Simulation summary

The (11-20) surface of PdSn in P63/mmc was studied in r2SCAN, where its work function equals 4.48 eV.
the CsB₂C₄N(100) surface in #38 was studied in r2SCAN, where its work function equals 1.97 eV.
the Ir₂Rh₂Si₃As(100) surface in #14 was studied in r2SCAN, where its work function equals 5.05 eV.
the Co₂Mn₃As₅(011̄8) surface in #166 was studied in r2SCAN, where its work function equals 4.67 eV.
Within r2SCAN, the HfNTe(010) surface in #13 is found to have a work function of 4.79 eV.
The (0001) surface of BiZn6Al6Ir5O24 in P-3m1 was studied in r2SCAN, where its work function equals 2.83 eV.
Within r²SCAN+D4, the Nb₄Ti₂N₃Cl₄F₂(001) surface in #12 is found to have a work function of 4.00 eV.
Within r2SCAN, the NiLaSi₂(101) surface in #63 (no spin) is found to have a work function of 3.66 eV.
Within r2SCAN, the Ru₃Zr₂Tb(103) surface in #123 is found to have a work function of 3.94 eV.
the Nb₂BiS₄(010) surface in #44 was studied in r²SCAN+rVV10, where its work function equals 4.39 eV.
Within r2SCAN, the AcGe₃(0001) surface in #166 is found to have a work function of 3.23 eV.
Within r2SCAN, the Hf₂LaSrN₄(011̄8) surface in #166 is found to have a work function of 1.65 eV.
the Y₅Ge₄Se₁₄(001) surface in #2 was studied in r²SCAN+rVV10, where its work function equals 6.47 eV.
the ZrHf₂SrN₄(0001) surface in #166 was studied in r2SCAN, where its work function equals 3.21 eV.
Within r²SCAN+rVV10, the ThInCa₂Te₄(101) surface in #139 is found to have a work function of 3.21 eV.
Within r2SCAN, the SnCoFe₂(010) surface in #63 is found to have a work function of 4.60 eV.
Within r2SCAN, the BePt₅Ta(111) surface in #123 is found to have a work function of 5.10 eV.
Within r2SCAN, the Rh₂Y₂CaGeSi₂(010) surface in #63 is found to have a work function of 2.94 eV.
the Rh₂YSr(001) surface in #59 was studied in PBEsol, where its work function equals 2.54 eV.
Within r2SCAN, the Co₃SiN₄(110) surface in #31 is found to have a work function of 5.02 eV.
Within r2SCAN, the (011) surface of Ti3O in Pmma is found to have a work function of 3.80 eV.
Within r2SCAN, the Tc₃ReO(0001) surface in #164 is found to have a work function of 7.25 eV.
the AlPt₉(122) surface in #2 was studied in r2SCAN, where its work function equals 5.57 eV.
the TaCo₂Ge(111) surface in #139 was studied in r2SCAN, where its work function equals 4.25 eV.